Simulation summary

Compound; Case; Functional; Remark; Relative energy referenced to the average of the two adjacent charge states (if positive, not stable at any Fermi level) [eV]
amorphous InGaZnO4 with a low mass density of 5.24 g cm⁻³; "O vacancy (charge +1; the missing O was bonded to 1 Ga and 2 Zn; nearest metals Ga at 1.9 Å, Zn at 2.3 Å, Zn at 2.3 Å, Zn at 3.1 Å and In at 3.7 Å)"; HSE06; "not checked against measurements; a learned potential made the glass"; 0.37